Computed values

ordered Cs0.8K0.2H(11-20) slab (space group #166), film thickness 6.5 Å; GGA-PBEsol; electron affinity χ 1.1 eV
AgMgRbTe2(100) slab (space group #119), film thickness 9.0 Å; HISS+SOC; electron affinity χ 2.5 eV
PbB2Se4 (space group I422), (100) surface, 7.4 Å film; HISS+SOC; electron affinity χ 4.5 eV
Hf2ZrS4Se2 (space group Cm), sheet, 1 layer; MGGAC (remark: doubtful); electron affinity χ 5.2 eV
TiHf2S4Se2 (space group #12), nanosheet, 2 ML; HSE06+D3; electron affinity χ 5.2 eV
Pb4SnS4Se (space group Cm), (010) surface, 4.2 Å film; HSE03; electron affinity χ 3.0 eV
TcKO3(001) slab (space group #11), film thickness 13.0 Å; GGA-PBEsol; electron affinity χ 2.6 eV
Ba2NF(10-10) slab (space group #166), film thickness 3.4 Å; GGA-PBEsol; electron affinity χ 1.7 eV
Fr2RbSb (space group P63/mmc), (0001) surface, 6.0 Å film; HISS (remark: doubtful: this k-mesh is coarse for a metal); electron affinity χ 1.5 eV
Al5InAs6(100) slab (space group #5), film thickness 18.3 Å; EV93; electron affinity χ 3.8 eV
NaDySe2 (space group R-3m), (11-20) surface, 4.1 Å film; PBEsol+SOC; electron affinity χ 4.8 eV
Bi2Te3 (space group Pnma), sheet, 1 layer; r2SCAN+D3(BJ); electron affinity χ 4.1 eV; vs experiment: Bi2Te3 (R-3m): electron affinity = 5.2 eV
In3BiSe6(010) slab (space group #11), film thickness 6.2 Å; GGA-PBEsol; electron affinity χ 4.8 eV
ScRbCs2F6(110) slab (space group #225), film thickness 6.6 Å; GGA-PBEsol; electron affinity χ 1.4 eV
Fr2NbSeBr5 (space group I4mm), (100) surface, 15.1 Å film; r²SCAN; electron affinity χ 4.7 eV
InYSe2(11-20) slab (space group #160), film thickness 6.1 Å; r2SCAN+SOC; electron affinity χ 2.9 eV